Zr2IrGa (P21/m)
functional: r2SCAN
formation energy: -0.8 eV per atom

cubic Ag1 Br6 Cs2 Gd1 (Fm-3m)
functional: r²SCAN+rVV10
formation energy: -1.8 eV per atom